Computed values

According to a hydrogen-like model (on r2SCAN's band mass), O-site F in monoclinic gallia (remark: a hydrogen-like estimate) has an ionisation energy of the defect's deepest level with respect to the nearer band edge (HSE06) of 0.03 eV and an impurity donor depth below the bottom of the conduction band with the HSE06 hybrid functional of 0.03 eV.